| formula | symmetry | method | result |
|---|---|---|---|
| Rb$_{2}$CaP$_{4}$O$_{12}$ | I-4 | r2SCAN shifted to the HSE06 gap | index of refraction at 589 nm for light polarized perpendicular to the c-axis 1.57; RI at 589 nm (along c) 1.58 |
| K2SeS2 | Cmc21 | r2SCAN+rVV10 shifted to the HSE06 gap | refractive index n$_{a}$ at 589 nm 2.75; refractive index along the b axis at 589 nm 1.95; RI at 589 nm (along c) 2.56 |